compound; space group; functional; result
NH3; P2_13; r²SCAN+rVV10; "mean Bader basin volume V_Bader of N 18.2 Å³; mean Bader basin volume V_Bader of H 3.7 Å³"
Sr2Pt2GaSn3; Cm; r2SCAN; "mean Bader basin volume V_Bader of Sr 19.7 Å³; mean Bader basin volume V_Bader of Pt 26.9 Å³; mean Bader basin volume V_Bader of Ga 20.1 Å³; mean Bader basin volume V_Bader of Sn 27.0 Å³"
Cs2CdZnP2; Ibam; r²SCAN+rVV10; "mean Bader basin volume V_Bader of Cs 35.7 Å³; mean Bader basin volume V_Bader of Cd 19.2 Å³; mean Bader basin volume V_Bader of Zn 14.3 Å³; mean Bader basin volume V_Bader of P 29.6 Å³"
Ti3VC2As2; P3m1; r2SCAN; "mean Bader basin volume V_Bader of Ti 8.9 Å³; mean Bader basin volume V_Bader of V 8.9 Å³; mean Bader basin volume V_Bader of C 13.1 Å³; mean Bader basin volume V_Bader of As 20.5 Å³"
C8H10Cl2N6Zn; C2/c; r²SCAN+rVV10; "mean Bader basin volume V_Bader of Zn 12.1 Å³; mean Bader basin volume V_Bader of C 9.1 Å³; mean Bader basin volume V_Bader of N 15.8 Å³; mean Bader basin volume V_Bader of H 4.8 Å³; mean Bader basin volume V_Bader of Cl 31.4 Å³"
Au4SiBi; Cmcm; r2SCAN; "mean Bader basin volume V_Bader of Au 22.4 Å³; mean Bader basin volume V_Bader of Si 11.9 Å³; mean Bader basin volume V_Bader of Bi 24.9 Å³"
Ba5Pd2AlO11; Pnma; r2SCAN; "mean Bader basin volume V_Bader of Ba 23.4 Å³; mean Bader basin volume V_Bader of Pd 10.4 Å³; mean Bader basin volume V_Bader of Al 3.4 Å³; mean Bader basin volume V_Bader of O 14.4 Å³"
Pt12InSb3; Fmm2; r2SCAN; "mean Bader basin volume V_Bader of Pt 17.5 Å³; mean Bader basin volume V_Bader of In 12.9 Å³; mean Bader basin volume V_Bader of Sb 15.5 Å³"